Crystal	Case	Theory	Remark	Result
thermal ALD of CuAl on Al/Cu-terminated η2-CuAl(001) (axes b < c < a) from [CuI]3, then Al(N(CH3)2)3, then H2	doses: 10 Pa for 2 s then 100 Pa for 10 s then 100 Pa for 10 s, with 5 s purges	a mean-field microkinetic model on optB88-vdW//rev-vdW-DF2 (worse than guessing on published processes)	this model missed its lab check; growth may be false or begin too cold, as the functionals may put it too far downhill; growth from the precursor alone may be false; unlimited, CVD-like growth from an endless supply of gas, off the film's composition, with solid C favoured; the co-reactant alone keeps depositing its own metal	net Al deposition per ALD cycle at 200 °C 170 atoms/nm²; net Cu deposition per ALD cycle at 200 °C 66 atoms/nm²; net Al deposition per ALD cycle at 300 °C 96000 atoms/nm²; net Cu deposition per ALD cycle at 300 °C 310 atoms/nm²; net Al deposition per ALD cycle at 400 °C 3.6e+06 atoms/nm²; net Cu deposition per ALD cycle at 400 °C 32000 atoms/nm²
thermal ALD of CuAl2 on Al-terminated θ-CuAl2(001) from Cu(P(CH3)3)(acac), then Al(CH3)2Cl, then H2	doses: 10 Pa for 2 s then 100 Pa for 10 s then 100 Pa for 10 s, with 5 s purges, acac: acetylacetonate	a mean-field microkinetic model on optB88-vdW//rev-vdW-DF2 (worse than guessing on published processes)	this model missed its lab check; the precursor already loosens a ligand as it lands; the model has no sink for the precursor's carbon, so any that stays limits growth; saturation is unsure, as dense layers rebuild the surface; no growth of CuAl2, with solid Al2O3 favoured; that may be false, as this functional puts deposition too far uphill	net Al deposition per ALD cycle at 100 °C -0.012 atoms/nm²; net Cu deposition per ALD cycle at 100 °C 0.00 atoms/nm²
thermal ALD process for Ni2Al3 with Ni(CO)4 as the first precursor and Al(C2H5)3 as the second reactant on Al-terminated Ni2Al3(10-11)	doses: 10 Pa for 2 s then 100 Pa for 10 s, with 5 s purges	a mean-field microkinetic model on optB88-vdW//rev-vdW-DF2 (worse than guessing on published processes)	this model missed its lab check; growth from the precursor alone may be false; the model has no sink for the precursor's carbon, so any that stays limits growth; unlimited, CVD-like growth from an endless supply of gas, off the film's composition, with solid C favoured; not yet steady	net Al deposition per ALD cycle at 200 °C 50 atoms/nm²; net Ni deposition per ALD cycle at 200 °C 960 atoms/nm²
thermal ALD of NiAl on Al-terminated NiAl(100) from Ni(EtCp)2, then Al(CH3)3	doses: 10 Pa for 2 s then 100 Pa for 10 s, with 5 s purges	a mean-field microkinetic model on rev-vdW-DF2 (worse than guessing on published processes)	this model missed its lab check; the model has no sink for the precursor's carbon, so any that stays limits growth; saturation is unsure, as dense layers rebuild the surface; the cycles deposit an excess of the co-reactant's metal, with solid C favoured; the co-reactant alone keeps depositing its own metal	net Al deposition per ALD cycle at 400 °C 3.6 atoms/nm²; net Ni deposition per ALD cycle at 400 °C 0.00 atoms/nm²